Calculated properties

Ir_{Al} in aluminum nitride (charge 0, spin 1, about C3v symmetry, nucleus: Al with 4 N at 1.85 to 1.89 Å, 3.16 Å from the atom with the most spin, mean of 6 alike) was studied in r²SCAN on HSE06 geometries (remark: the isotropic part lacks core polarization), where its isotropic ²⁷Al hyperfine coupling a equals 7.31 MHz and its axial ²⁷Al hyperfine coupling b (A∥ = a + 2b) equals 0.67 MHz.

Ca on Al's site next to interstitial H in alpha-Al2O3 (R-3c) (charge +1, spin 1/2, about C1 symmetry, nucleus: Al with 6 O at 1.85 to 1.98 Å, 1.87 Å from the atom with the most spin) was studied in r²SCAN on HSE06 geometries (remark: the isotropic part lacks core polarization), where its isotropic ²⁷Al hyperfine coupling a equals -12.2 MHz and its axial ²⁷Al hyperfine coupling b (A∥ = a + 2b) equals 0.68 MHz.